Simulation summary

The (11-20) surface of trigonal ordered In0.5Al0.5As0.5Sb0.5 in P3m1 (slab thickness = 6.5 Å) was studied in DFT (PBE), where its E_vac − E_VBM equals 5.08 eV.
Within DFT (PBEsol), the (101) surface of stishovite (SiO2) (slab thickness = 6.8 Å) is found to have an E_vac − E_VBM of 7.12 eV. Experimentally, SiO2 (amorphous) has an ionisation energy of 9.4 eV.
The (11-20) surface of PbSb2O6-type CaSb2O6 (slab thickness = 5.3 Å) was studied in HSE06@PBE, where its E_vac − E_VBM equals 8.65 eV.
Within hybrid DFT (HSE06), a sheet of GeSe is found to have an E_vac − E_VBM of 4.78 eV.